r2SCAN+rVV10 gives monoclinic C10H13BrO2 (P2_1, monoclinic) a nearest neighbours (C–H) of 1.09 Å, a nearest neighbours (C–O) of 1.23 Å, a nearest neighbours (C–C) of 1.35 Å and a nearest neighbours (C–Br) of 1.97 Å.

r2SCAN predicts that orthorhombic intermetallic VRh2Pt (Amm2, orthorhombic) has a nearest neighbours (V–Rh) of 2.63 Å and a nearest neighbours (V–Pt) of 2.68 Å.

r2SCAN+rVV10 predicts that triclinic C16H17AlBrNS (P-1, triclinic) has a nearest neighbours (H–C) of 1.08 Å, a nearest neighbours (N–C) of 1.32 Å, a nearest neighbours (C–C) of 1.38 Å, a nearest neighbours (C–S) of 1.73 Å, a nearest neighbours (C–Br) of 1.89 Å and a nearest neighbours (Al–C) of 1.99 Å.

r2SCAN+U gives orthorhombic CuMo3O10·H2O (Pnma, orthorhombic) a nearest neighbours (O–H) of 0.97 Å, a nearest neighbours (Mo–O) of 1.70 Å and a nearest neighbours (Cu–O) of 1.93 Å.

r2SCAN gives α-CuNa2P2O7 a nearest neighbours (P–O) of 1.49 Å, a nearest neighbours (Cu–O) of 1.94 Å and a nearest neighbours (Na–O) of 2.25 Å.

r2SCAN predicts that monoclinic InLi4SbO6 (C2, monoclinic) has a nearest neighbours (Sb–O) of 1.99 Å, a nearest neighbours (Li–O) of 2.08 Å and a nearest neighbours (In–O) of 2.16 Å.

r2SCAN gives cubic intermetallic ScAg2Al (Fm-3m, cubic) a nearest neighbours (Ag–Al) of 2.84 Å and a nearest neighbours (Sc–Ag) of 2.84 Å.

r2SCAN gives orthorhombic intermetallic CaAg2Zn (Pnma, orthorhombic) a nearest neighbours (Ag–Zn) of 2.63 Å and a nearest neighbours (Ca–Zn) of 3.04 Å.